DFT results

We ran optB86b-vdW on an α-In₂Se₃/α-In₂Se₃ bilayer (top layer fourfold side up, bottom layer fourfold side down, stacking AbBcA BaCcB) (εxx = εyy = -4%, atomic planes listed from the bottom, A/B/C for anions and a/b/c for cations) (remark: not checked against measurements; a layer's own planes slip at some shifts, so it may keep its form only by symmetry; sensitive to the choice of valence shells) and found that its interlayer distance between facing atomic planes is 3.028 Å.

We ran optB86b-vdW on an antiparallel bilayer of PtSe2 in AbC AcB stacking (under a vertical pressure of 1 GPa, sites lettered from the bottom, anions in capitals) (remark: not checked against measurements; sensitive to the choice of valence shells) and found that its interlayer distance between facing atomic planes is 2.688 Å.

When a van der Waals stack of two oppositely oriented ZrSe₂ monolayers in the AbC AcB arrangement (εxx = εyy = -4%, atomic planes listed from the bottom, A/B/C for anions and a/b/c for cations) is calculated with r2SCAN+rVV10 (remark: not checked against measurements), the interlayer distance between facing atomic planes is 3.158 Å, the electrostatic potential jump from the vacuum below to the vacuum above is 89.9 mV, the interlayer C-mode frequency (rigid-layer approximation) is 13.3 cm-1, the rigid-layer breathing mode frequency is 31.3 cm-1, the change in average atomic-site electrostatic potential from the bottom layer to the top layer is 77.1 mV and the transferred electron density Δn (bottom layer → top layer) is -2.18 ×10¹² cm⁻².

When the polar AbA BcB configuration of parallel bilayer MoSe₂ (εxx = εyy = -2%, atomic planes listed from the bottom, A/B/C for anions and a/b/c for cations) is calculated with rev-vdW-DF2 (remark: not checked against measurements; sensitive to the choice of valence shells), the interlayer distance between facing atomic planes is 3.195 Å.

We ran r2SCAN+rVV10 on an AbA-BcB-stacked parallel H-MoTe₂ bilayer (out-of-plane pressure of 1 GPa, stacking labeled bottom to top, anions in uppercase) (remark: not checked against measurements) and found that its interlayer distance between facing atomic planes is 3.415 Å, its electrostatic potential jump from the vacuum below to the vacuum above is -67.5 mV, its interlayer C-mode frequency (rigid-layer approximation) is 17.4 cm-1, its rigid-layer breathing mode frequency is 28.4 cm-1, its energy splitting of the two highest occupied bands at K is 78 meV and its change in average atomic-site electrostatic potential from the bottom layer to the top layer is -64.3 mV.

We ran DFT (LDA) on a bilayer of α-In2Se3-type In2S3 (fourfold side up) on α-In2Se3-type In2S3 (fourfold side down) in AbBcA BcAaB stacking (stacking sequence read from the bottom up, capital letters denote anions) (remark: not checked against measurements) and found that its interlayer distance between facing atomic planes is 2.691 Å, its interlayer C-mode frequency (rigid-layer approximation) is 18.1 cm-1 and its rigid-layer breathing mode frequency is 25.7 cm-1.

We ran rev-vdW-DF2 on 2L BN (parallel, Ab/Bc) (out-of-plane pressure of 1 GPa, stacking labeled bottom to top, anions in uppercase) (remark: not checked against measurements; sensitive to the choice of valence shells) and found that its interlayer distance between facing atomic planes is 3.197 Å.

When a van der Waals stack of two oppositely oriented PtS₂ monolayers in the AbC AcB arrangement (εxx = εyy = -2%, atomic planes listed from the bottom, A/B/C for anions and a/b/c for cations) is calculated with r2SCAN+rVV10 (remark: not checked against measurements), the interlayer distance between facing atomic planes is 2.986 Å, the electrostatic potential jump from the vacuum below to the vacuum above is 88.0 mV, the interlayer C-mode frequency (rigid-layer approximation) is 18.1 cm-1, the rigid-layer breathing mode frequency is 27.9 cm-1, the change in average atomic-site electrostatic potential from the bottom layer to the top layer is 82.1 mV and the transferred electron density Δn (bottom layer → top layer) is -2.83 ×10¹² cm⁻².

When a bilayer of H-MoSTe (Te-Mo-S from the bottom) on WSe2 in AbA BcB stacking (stacking written from the bottom layer up, anion sites capitalized, lattice mismatch fully accommodated by strain) is calculated with r2SCAN+rVV10 (remark: not checked against measurements), the interlayer distance between facing atomic planes is 3.521 Å, the electrostatic potential jump from the vacuum below to the vacuum above is -1486.2 mV, the interlayer C-mode frequency (rigid-layer approximation) is 13.3 cm-1, the rigid-layer breathing mode frequency is 25.7 cm-1 and the transferred electron density Δn (bottom layer → top layer) is -1.96 ×10¹² cm⁻².

When parallel-stacked bilayer WSi₂N₄ (AbBcBbA BcCaCcB) (stacking sequence read from the bottom up, capital letters denote anions) is calculated with r2SCAN+rVV10, the interlayer distance between facing atomic planes is 2.994 Å, the interlayer C-mode frequency (rigid-layer approximation) is 15.6 cm-1 and the rigid-layer breathing mode frequency is 28.5 cm-1.

When an antiparallel bilayer of CdI2-type CaCl2 on InSe in AbbA BaC stacking (sites lettered from the bottom, anions in capitals, strained to a common lattice) is calculated with rev-vdW-DF2 (remark: not checked against measurements; sensitive to the choice of valence shells), the interlayer distance between facing atomic planes is 3.052 Å.

We ran r2SCAN+rVV10 on a pair of identically oriented InSe monolayers stacked as AbbA BccB (out-of-plane pressure of 8 GPa, stacking labeled bottom to top, anions in uppercase) (remark: not checked against measurements) and found that its interlayer distance between facing atomic planes is 2.441 Å, its electrostatic potential jump from the vacuum below to the vacuum above is -0.4 mV, its interlayer C-mode frequency (rigid-layer approximation) is 30.2 cm-1, its rigid-layer breathing mode frequency is 51.4 cm-1, its change in average atomic-site electrostatic potential from the bottom layer to the top layer is 4.3 mV and its transferred electron density Δn (bottom layer → top layer) is 0.72 ×10¹² cm⁻².